Computed values

r²SCAN gives Ti4MoB2HTe [P4/mbm, #127] a net magnetization of 0.00 Bohr magnetons per atom. r²SCAN predicts that Mg5Pd4Sb4 [P-43m] has a net magnetization of 0.00 Bohr magnetons per atom.